Calculated properties

| compound | system | functional | remark | result |
|---|---|---|---|---|
| amorphous SiO2 with 4.1 OH per nm² | band of the C-C stretch of CH3 bonded to C (mixed with the C-C stretch of CH2 bonded to C and Si; one mode per cell) at the reacting site before the step O-H* + O-Si(nPr)Cl2* → (O)2Si(nPr)Cl* + HCl (earlier: Si(nPr)Cl3 binds at O-H and loses Cl as HCl), 1.5 nm² cell | DFT-PBEsol | not checked against measurements; one small patch, and a learned potential made the glass | infrared intensity (per cell, field normal to the surface) 1.2 km/mol |
| clean Si0.5Ge0.5(001)-2×1 | band of the Si-Si stretch of SiH2 bonded to two Si (mixed with the Si-Si stretch of SiH3 bonded to Si; one mode per cell) at the reacting site after the step Si2H6(g) → Si2H5* + H* (at the two atoms of one dimer (bare Si and bare Si)), 2.5 nm² cell | rev-vdW-DF2 | not checked against measurements; the product may have lower forms | infrared intensity (per cell, field normal to the surface) 0.3 km/mol |
| pristine β-Ga2O3(010) | band of the antisymmetric deformation of CH3 bonded to N (4 modes per cell) at the reacting site after the step SiMe3(NMe2) → SiMe3* + NMe2*, 1.4 nm² cell | r2SCAN+rVV10 | not checked against measurements; the product may have lower forms | infrared intensity (per cell, field normal to the surface) 7.5 km/mol |
| clean Ru(0001) | band of the symmetric C-H stretch of CH3 bonded to three Ru (one mode per cell) at the reacting site after the step InMe3 → InMe2* + Me*, 1.0 nm² cell | r2SCAN+rVV10 | not checked against measurements; the product may have lower forms | infrared intensity (per cell, field normal to the surface) 0.0 km/mol |
| OH-terminated amorphous InGaZnO4 (6.9 OH nm⁻²) | band of the O-H stretch of hydrogen-bonded OH bonded to In and Zr (one mode per cell) at the reacting site after the step O-ZrCl3* + H2O → O-ZrCl2(OH)* + HCl (earlier: ZrCl4 binds at O-H and loses Cl as HCl), 1.2 nm² cell | DFT-PBEsol | not checked against measurements; one small patch, and a learned potential made the glass; other bonds also changed, which the equation doesn't show; the product may have lower forms; rough, from few k-points | infrared intensity (per cell, summed over both in-plane directions) 1200 km/mol |
| otherwise H-covered Ge(110) | band of the bend of GeH bonded to three Ge (6 modes per cell) at the reacting site after the step Si2H6(g) → Si2H5* + H* (at two bonded surface atoms (bare Ge and bare Ge)), 1.4 nm² cell | r2SCAN+rVV10 | not checked against measurements; the product may have lower forms | infrared intensity (per cell, field normal to the surface) 3.0 km/mol |
| half a monolayer of O in threefold-hollow sites on Mo(110), 2×1 | band of the symmetric Mo-N stretch of NH bonded to two Mo and N (mixed with the skeletal bend at NH bonded to two Mo and N; one mode per cell) at the reacting site after the step N2H4 → NHNH2* + H* (N2H4 dissociates at a bond to H), 1.1 nm² cell | r2SCAN+rVV10 | not checked against measurements; the product may have lower forms | infrared intensity (per cell, field normal to the surface) 1.2 km/mol |
| hydroxylated (0001) surface of α-Al2O3 at a bridging OH coverage of 15.3 nm⁻² | band of the skeletal bend at C bonded to O and Ru (mixed with the skeletal bend at Ru bonded to six C and O; the 2nd highest in wavenumber of 3 such; 2 modes per cell) at the reacting site after the step Ru(dmbd)(CO)3 → Ru(dmbd)(CO)2* + CO (dmbd = 2,3-dimethylbutadiene), 1.4 nm² cell | r2SCAN+rVV10 | not checked against measurements; the product may have lower forms; less sure, as it couples to atoms that were held | infrared intensity (per cell, field normal to the surface) 3.2 km/mol |
| NH2/NH-terminated β-Si3N4(0001) (6.0 NH2 nm⁻², 6.0 NH nm⁻²) | band of the bend of CH bonded to two C and Ru (mixed with the C-C stretch of CH bonded to two C and Ru; the 2nd highest in wavenumber of 4 such; one mode per cell) at the reacting site after the step N-H* + Ru(EtCp)(dmpd) → N-Ru(EtCp)* + Hdmpd (dmpd = 2,4-dimethylpentadienyl), 1.5 nm² cell | rev-vdW-DF2 | not checked against measurements; the product may have lower forms | infrared intensity (per cell, field normal to the surface) 0.7 km/mol |
| bare Ir(111) | band of the bend of IrH bonded to 9 Ir and Si (the lower in wavenumber of 2 such; one mode per cell) at the reacting site after the step SiH3* → SiH2* + H* (earlier: SiH4 dissociates at its bond to H), 1.0 nm² cell | rev-vdW-DF2 | not checked against measurements; one H had left the Si atom beforehand, which the equation doesn't show; the product may have lower forms | infrared intensity (per cell, field normal to the surface) 0.0 km/mol |
| Si(001)-2×1 with all other surface sites capped by H | band of the symmetric Si-H stretch of SiH3 bonded to Si (one mode per cell) at the reacting site after the step SiH3CH3(g) → SiH3* + CH3* (at the two atoms of one dimer (bare Si and bare Si)), 2.4 nm² cell | DFT-PBEsol | not checked against measurements; the product may have lower forms | infrared intensity (per cell, field normal to the surface) 24 km/mol |
| hydroxylated monoclinic HfO2(-111), with 2.3 terminal OH and 2.3 bridging OH per nm² | band of the bend of OH bonded to two Hf (the 2nd highest in wavenumber of 5 such; one mode per cell) at the reacting site before the step O-H* + RuCp2 → O-Ru(C5H5)* + CpH, 1.3 nm² cell | rev-vdW-DF2 | not checked against measurements | infrared intensity (per cell, field normal to the surface) 30 km/mol |
| clean Al(111) | band of the torsion of CH3 bonded to N (one mode per cell) at the reacting site after the step SiMe3(NMe2) → SiMe3* + NMe2*, 1.1 nm² cell | r2SCAN+rVV10 | not checked against measurements; the product may have lower forms | infrared intensity (per cell, field normal to the surface) 0.4 km/mol |
| clean Rh(111) | band of the rock of CH3 bonded to C (mixed with the twist of CH2 bonded to C and Zn; the 3rd highest in wavenumber of 4 such; 3 modes per cell) at the reacting site after the step ZnEt2 → ZnEt* + Et*, 1.0 nm² cell | r2SCAN+rVV10 | not checked against measurements; the product may have lower forms | infrared intensity (per cell, field normal to the surface) 0.7 km/mol |
| bare hexagonal La2O3(0001) | band of the Hf-Cl stretch of Cl bonded to Hf and La (one mode per cell) at the reacting site after the step HfCl4 → HfCl3* + Cl*, 1.2 nm² cell | DFT-PBEsol | not checked against measurements; other bonds also changed, which the equation doesn't show; the product may have lower forms | infrared intensity (per cell, field normal to the surface) 0.5 km/mol |